crystal	space group	case	method	result
Al3B2P2As3	R3m	(11-20) facet, 5.6 Å thick	DFT (PBE)	⟨dNN⟩ 2.153 Å; slab thickness d between the centres of the outermost atoms 4.592 Å; minimum distance between any two atoms 1.805 Å
rock-salt InSe	Fm-3m	(110) surface, 8.4 Å film	DFT (PBE)	⟨dNN⟩ 2.835 Å; slab thickness d between the centres of the outermost atoms 6.665 Å; minimum distance between any two atoms 2.712 Å
ZrSSe	P3m1	2D form, thickness 1 layer	PBE+D3(BJ)	⟨dNN⟩ 2.603 Å; distance between the outermost atomic planes 3.051 Å; length of lattice vector a 3.701 Å
γ′-Cu3Al	-	(100) facet, 4.2 Å thick	DFT (PBE)	⟨dNN⟩ 2.599 Å; slab thickness d between the centres of the outermost atoms 2.193 Å; minimum distance between any two atoms 2.597 Å
Ni3Al4	C2/m	(001) facet, 13.7 Å thick	DFT (PBE)	⟨dNN⟩ 2.401 Å; slab thickness d between the centres of the outermost atoms 12.04 Å; minimum distance between any two atoms 2.354 Å
WMoC	Pna2_1	(010) facet, 9.1 Å thick	DFT (PBE)	⟨dNN⟩ 2.080 Å; slab thickness d between the centres of the outermost atoms 7.711 Å; minimum distance between any two atoms 2.029 Å
Nb2CN	P-3m1	(10-10) surface, 10.4 Å film	DFT (PBEsol)	⟨dNN⟩ 2.153 Å; slab thickness d between the centres of the outermost atoms 9.050 Å; minimum distance between any two atoms 2.105 Å
W2Ta	P-3m1	(10-10) facet, 7.9 Å thick	DFT (PBE)	⟨dNN⟩ 2.615 Å; slab thickness d between the centres of the outermost atoms 6.187 Å; minimum distance between any two atoms 2.550 Å
WGeSi	I4mm	(110) facet, 4.6 Å thick	DFT (PBE)	⟨dNN⟩ 2.539 Å; slab thickness d between the centres of the outermost atoms 3.044 Å; minimum distance between any two atoms 2.485 Å
BaSrHgAs2	P3m1	(11-20) facet, 4.6 Å thick	DFT (PBEsol)	⟨dNN⟩ 2.791 Å; slab thickness d between the centres of the outermost atoms 3.826 Å; minimum distance between any two atoms 2.569 Å
vanadium(IV) oxide(R)	-	(100) facet, 6.8 Å thick	DFT (PBEsol)	⟨dNN⟩ 1.826 Å; slab thickness d between the centres of the outermost atoms 6.481 Å; minimum distance between any two atoms 1.775 Å
GdPt3	Pm-3m	(111) facet, 4.7 Å thick	DFT (PBEsol)	⟨dNN⟩ 2.774 Å; slab thickness d between the centres of the outermost atoms 2.905 Å; minimum distance between any two atoms 2.727 Å
Ti2SiGe	C2/m	(010) surface, 5.4 Å film	DFT (PBEsol)	⟨dNN⟩ 2.616 Å; slab thickness d between the centres of the outermost atoms 3.870 Å; minimum distance between any two atoms 2.579 Å
FeCo2	-	(0001) film, about 12 Å thick ({111} on the underlying cubic axes), with Pd for the outermost Co	DFT (PBE)	⟨dNN⟩ 2.496 Å; distance between the outermost atomic planes 10.68 Å; substituent–host nearest-neighbor distance in the film 2.664 Å
SnS (stannous sulfide)	Pnma	(010) facet, 8.1 Å thick	DFT (PBEsol)	⟨dNN⟩ 2.555 Å; slab thickness d between the centres of the outermost atoms 5.909 Å; minimum distance between any two atoms 2.510 Å
PdPb2	I4/mcm	(101) facet, 6.8 Å thick	DFT (PBE)	⟨dNN⟩ 2.837 Å; slab thickness d between the centres of the outermost atoms 5.023 Å; minimum distance between any two atoms 2.786 Å